DFT results

- AlPSiS (P3m1): PBEsol+D3(BJ) me* 0.57 mₑ